* rhombohedral AlTa2C(11-20) (R3m), d_slab = 6.1 Å: r2SCAN vacuum work function 3.8 eV
* LuPb2 (I4/mmm), (101) surface, 10.9 Å film: PBEsol vacuum work function 3.8 eV